Calculated properties

Zr4CBi4 (space group I4/mmm) | DFT (PBEsol) | formation energy 0.27 eV per atom
HfN8Si5 (space group Pm, no. 6) | DFT (PBE) | electron effective mass 0.94 electron masses
fcc Au | r2SCAN meta-GGA | elastic constant C44 26.04 GPa | Poisson's ratio (Hill average) 0.443 | longitudinal speed of sound in a polycrystal 3.103 km/s | transverse speed of sound in a polycrystal 0.993 km/s | elastic Debye temperature 129.4 K; vs measured: C44 42.6 GPa (single crystal, 300 K), Poisson's ratio 0.42 (fcc), longitudinal speed of sound 3.24 km/s (approximate), transverse speed of sound 1200 m/s, or 1.2 km/s (293 K, hard drawn), Debye temperature 164 K (calorimetric)
aluminum bismuth oxide AlBiO4 (space group P3221, no. 154) | HSE06@PBE | theoretical smallest direct gap 2.884 eV
delafossite CuScO2 (space group R-3m) | DFT (PBEsol) | lowest optical phonon at the zone centre (negative if imaginary) 134.7 cm⁻¹ | mean electronic relative permittivity 6.066 | long-wavelength refractive index (mean over directions) 2.463 | birefringence (extraordinary less ordinary index) -0.165
HfSi2O6 (space group C222), at 4 GPa | DFT (PBE) | lattice constant a 5.150 Å | lattice constant b 9.715 Å | lattice constant c 5.964 Å | density 3.680 g/cm³ | mean distance to the nearest neighbour 1.650 Å | shortest distance from Si to its first shell of neighbours 1.612 Å
Ag2Cu2Al intermetallic (space group Immm, no. 71) | EAM (force field) | bulk modulus 121 GPa
manganese aluminum antimonide Mn2AlSb3 (space group P-6m2, no. 187), 9 GPa | DFT (PBEsol) | lattice constant a 4.132 Å | lattice constant c 7.136 Å | density 7.902 g/cm³ | mean distance to the nearest neighbour 2.455 Å | mean distance from the Sb site to its first shell of neighbours 2.811 Å
lanthanum yttrium aluminum oxide LaYAl2O6 (space group I-42m, no. 121), biaxial ε_∥ = -1.5%, (001) plane | DFT (PBE) | volume 10.5 Å³ per atom
NbO2, sheet | SevenNet-l3i5 (machine-learned potential) (remark: without LO-TO splitting) | highest zone-center phonon 685 cm⁻¹
C, 2D form, in-plane uniaxial ε = +1.5%, ⊥ shortest lattice translation | r2SCAN meta-GGA | energy relative to the unstrained cell 6.006 meV/atom | uniaxial stress, positive in tension 5.238 N/m
zirconium platinum sulfide Zr3PtS8 (space group R-3m, no. 166), biaxial ε_∥ = -1%, (11-20) plane | r2SCAN meta-GGA | theoretical smallest direct gap 0.906 eV
hafnium tungsten carbide HfW3C2 (space group P63/mmc, no. 194), biaxial ε_∥ = -1%, (0001) plane | DFT (PBEsol) | lattice constant a 3.008 Å | lattice constant c 19.97 Å | density 16.01 g/cm³ | mean distance to the nearest neighbour 2.264 Å | shortest distance from Hf to its first shell of neighbours 3.008 Å | longest distance from Hf to its first shell of neighbours 3.045 Å
lead strontium ruthenium oxide PbSrRu2O6 (space group Fm-3m, no. 225) | SCAN | magnetic moment 0.40 μB per atom
Ba2SnTiO6 (space group Pmm2) | SevenNet-l3i5 (machine-learned potential) (remark: without LO-TO splitting) | highest zone-center phonon 653 cm⁻¹
magnesium zinc mercury selenide MgZn2HgSe4 (space group Pmm2, no. 25), biaxial ε_∥ = +1%, (001) plane | MACE-MPA-0 (machine-learned potential) (remark: without LO-TO splitting) | highest zone-center phonon 276 cm⁻¹